Simulation summary

crystal; space group; case; functional; remark; magnetic moment [μ_B/atom]
(100)-oriented GdRuSi surface; P4/nmm; 8.3 Å thick film; v2-sregTM; -; 2.44
RhCo4; R-3m; (10-11) surface, 8.8 Å film; optB88-vdW; -; 1.49
Ti2PtAl3; P63/mmc; -; r2SCAN; -; 0.40
CdMn2Br6; P-31m; ultrathin sheet, 1L nanosheet; BEEF-vdW; -; 1.11
(10-10)-oriented Rb2LiCrI6 surface; P-3m1; 20.5 Å thick film; PBEsol; -; 0.30
LaRuZn; -; (10-10)-cut slab, ~12 Å thick, indexed on the ordered crystal's axes, outermost La replaced by Nd; PBEsol; -; 0.33
Sc2Fe3Al; P63/mmc; -; PBEsol+SOC; -; 0.54
orthorhombic dicobalt silicide; -; -; HSE06; -; 0.65
CrIr4; -; (110) film, about 8 Å thick ({210} on the underlying cubic axes), with Co for the outermost Ir; HSE06; -; 1.04
Sr2LaFeO6; Fm-3m; -; WC; not the ground state; 0.30
(001)-oriented TbNiAl2 surface; Cmcm; 10.3 Å thick film; PBEsol; -; 1.50
(001)-oriented La3FeC3 surface; Cmcm; 10.9 Å thick film; r2SCAN; -; 0.29
TaNbCrRu; P4mm; (110) surface, 4.4 Å film; PBEsol; -; 0.20
(100)-oriented Ho2SbO2 surface; I4/mmm; 3.8 Å thick film; PBEsol; -; 1.55
CrAl3; -; (0001)-cut slab, thickness ~9 Å, In replacing the outermost Al atoms; PBEsol; -; 0.48
RuNi5; Pmmn; -; r2SCAN+rVV10; -; 0.94